DFT-PBEsol run on AlB2-type magnesium diboride, at a pressure of 20 GPa finished: lowest zone-centre optic mode frequency (negative when imaginary) = 411.3 1/cm, electron mean free path λ (300 K) = 27.08 nm
PET-OMAD-S (machine-learned potential) run on ZnCdC2O6 [R-3, no. 148] finished: V/N = 10.3 Å³/atom
PET-OMAD-S (machine-learned potential) run on half-Heusler lithium zinc phosphide, -0.75% uniaxial strain parallel to [111] finished: elastic strain energy = 0.375 meV atom⁻¹, longitudinal stress in uniaxial tension (+) or compression (−) = -1.068 GPa
PBE+D3 run on 3C-SiC [F-43m], +1% uniaxial strain along [110] (remark: doubtful) finished: electron effective mass m* = 0.30 m₀; vs experimental value: unstrained SiC (zincblende, F-43m): electron mass = 0.31 m_e
DFT-PBEsol run on SrAlGe [P-6m2, no. 187] finished: basal-plane ρλ = 16.53 10⁻¹⁶ Ω m², ρλ along the c-axis = 24.58 10⁻¹⁶ Ω m²
AM05 run on body-centered tetragonal indium metal finished: basal-plane ρλ = 6.782 10⁻¹⁶ Ω m², ρλ along the c-axis = 7.480 10⁻¹⁶ Ω m²
DFT-PBEsol run on vacancy-ordered double perovskite Rb2WCl6 [Fm-3m] finished: density of states within about 0.2 eV of the Fermi energy = 1.181 states/eV per atom, Hill-averaged shear modulus G_H = 7.74 GPa, E_VRH = 19.79 GPa, stiffness matrix element C11 = 22.36 GPa, stiffness matrix element C12 = 11.10 GPa, stiffness matrix element C44 = 9.59 GPa
AM05 run on B2 ZrRu [Pm-3m, no. 221] finished: density of states within about 0.2 eV of the Fermi energy = 0.304 states/eV per atom, Fermi velocity averaged over the Fermi surface = 6.993 10⁵ m/s, Hill-averaged shear modulus G_H = 87.20 GPa, E_VRH = 228.2 GPa, stiffness matrix element C11 = 359.7 GPa, stiffness matrix element C12 = 118.1 GPa